Simulation summary

Compound, Symmetry, System, Theory, Computed widest DOS gap near the Fermi level EF [eV], Computed energy gap between occupied and unoccupied states [eV]
B4PAsSb2, "I-42m, No. 121", "Sb_As^{0}, 32-atom simulation cell", HSE, 1.333, 1.333